| compound | space group | case | functional | remark | result |
|---|---|---|---|---|---|
| Hf2Mn3Ge | P63/mmc | - | SevenNet-0 (machine-learned potential) | - | formation enthalpy -0.4 eV per atom |
| Y₂AuZn | Fm3̄m | (110) facet, 7.5 Å film | PBEsol | - | work function Φ 3.5 eV |
| BaAg₂Al₂ | I4/mmm | - | PBEsol | - | formation enthalpy -0.2 eV per atom |
| Pt₆Ni₅P | Immm | (001) facet, 17.2 Å film | HSE12s | doubtful: the run may have ended in a false, metastable or unconverged electronic or spin state | work function Φ 4.9 eV |
| L12 TaRh₃ | Pm3̄m | Pt-for-Ta substitution (Pt_Ta), 1 in 8 | optB88-vdW | - | DOS within ~0.4 eV of E_F 0.780 states/eV per atom |
| Ga₂Al₄P₃As₃ | Pmm2 | - | PBE0 | - | theoretical widest gap in the density of states around E_F 2.604 eV; theoretical HOMO-LUMO energy gap ΔE_HL 2.604 eV |
| Ba₂NbN₃ | C2/c | neutral Nb vacancy (V_Nb), 24-atom cell | r2SCAN | doubtful | highest spin magnetic moment among all atomic sites 1.569 μB |
| PbGeGa₂F₁₀ | C2 | - | PBEsol | - | max. Γ phonon freq. (computed cell) 617.8 1/cm |
| Mn₂GeI₆ | P3̄1m | neutral Mn vacancy (V_Mn), 27-atom cell, from the pure elements | rVV10 | not the ground state | E_form 1.3 eV |
| TiPdNiAl | F-43m | (110) surface, 10.6 Å film | vdW-DF-cx | - | work function Φ 4.1 eV |
| KIrSe₂ | R3̄m | - | LDA | doubtful | CBM effective mass 0.29 m_0 |
| LaCo₄B | P6/mmm | Zr-for-La substitution (Zr_La) (18-fold site), 1 in 6 | HSE06 | - | DOS within ~0.4 eV of E_F 0.352 states/eV per atom; DOS spin polarization near E_F -6.20 %; M_tot per cell 36 μB; highest spin magnetic moment among all atomic sites 2.021 μB |